compound  space group  system  method  remark  result
amorphous-phase Hf$_{2}$Si$_{2}$O$_{5}$N$_{2}$  -  reaction Si-O + HCl → Si-Cl + H-O of one molecule with one Si-O bond, at one 1.58 Å bond picked for a low transition state, with the attacked Si bonded to 4 O, and the leaving O to 1 Si and 1 Hf at an angle of 139° to the bond  r2SCAN on r2SCAN+rVV10 geometries  the same calculation in r2SCAN+rVV10 missed its lab check on reaction energies; a learned potential made the glass; other bonds change too; the search is unsure in glasses with a metal; the molecule splits at another bond first; the attacked bond doesn't fully break  energy of reaction from the separated gas molecule and glass, negative when energetically favored 0.85 eV
OZn  -  defect pair of a Ga dopant on a Zn site and a Li dopant on a Zn site, in its lowest form at each charge  DD-r2SCAN  not checked against measurements  V$_{rel}$ (q = 0) -3.8 Å³; slope of the defect formation energy versus biaxial strain in the (001) plane (tensile positive) for charge state 0 37 meV/%; rate of change of the formation energy with uniaxial-stress tensile strain along [100], q = 0, lowest value over orientations 9 meV/%; strain derivative of the defect formation energy for uniaxial stress along [100] (tensile strain positive), charge state 0, maximum over defect orientations 11 meV/%
alpha-Al$_{2}$O$_{3}$  -  defect pair of a Ga dopant on an Al site and a Zn dopant on an Al site, charge +1, spin 1, about C1 symmetry, nucleus: Ga with 6 O at 1.88 to 2.08 Å, part of the defect, 4.92 Å from the atom with the most spin  PBEsol on HSE06 geometries  HSE06, which gave the structure, may spread the hole too far  nuclear quadrupole coupling constant (NQCC) of gallium-69 12.8 MHz; net spin within the atom's Voronoi cell 0.000 electrons
monoclinic HfO$_{2}$  P2$_{1}$/c  defect pair of a La dopant on a Hf site and interstitial H, in its lowest form at each charge  DD-r2SCAN  not checked against measurements  transition level (0/-2) above E$_{v}$ 4.64 eV; pressure coefficient of the (0/-2) transition level relative to the valence band maximum 11 meV/GPa; pressure dependence of the (0/-2) level depth below E$_{C}$, d(E$_{C}$ − E$_{T}$)/dP -3 meV/GPa
bare Pd(111) slab  -  C atom (bonded to H, O and 2 C) of intact adsorbed iPrOH, coverage 0.95 per nm²  PBEsol ΔSCF on r2SCAN+rVV10 geometries  -  binding energy of the C 1s photoemission line (zero at the Fermi level, calibrated using one measured line) 286.22 eV
Si(111) surface with all other sites capped by H  -  band of the rock of SiH3 bonded to Si (mixed with the motion of the slab's own bonds; 4 modes per cell) at the reacting site after the step Si2H6(g) → SiH3* + SiH3* (at two neighbouring top atoms (bare Si and bare Si)), 1.2 nm² cell  rev-vdW-DF2  the product may have lower forms  intensity-weighted band centre (harmonic) 503 cm⁻¹
amorphous phase of In-Ga-Zn-O with 1:4:1 cation stoichiometry  -  O atom (bonded to 1 In and 2 Ga at 1.83 to 2.16 Å), defect-free, quenched sample 7  LAK on r2SCAN geometries  such values missed their lab check; a learned potential made the glass  ¹⁷O QCC (C_Q) 4.42 MHz
amorphous In-Ga-Zn oxide (In:Ga:Zn = 4:2:3)  -  O atom (bonded to 2 In, 1 Ga and 1 Zn; 3.65 Å from the defect) at an O vacancy holding one H (charge -1; as H on metal; the missing O was bonded to 1 In, 1 Ga and 2 Zn; nearest metals Zn at 1.6 Å, Ga at 1.7 Å, Zn at 2.0 Å, In at 2.6 Å and Zn at 3.2 Å)  LAK on r2SCAN geometries  such values missed their lab check; a learned potential made the glass; it may ionize in a larger cell; metals trap two of the electrons, and in HSE06 such forms are almost never as stable as charge +1  ¹⁷O QCC (C_Q) -2.54 MHz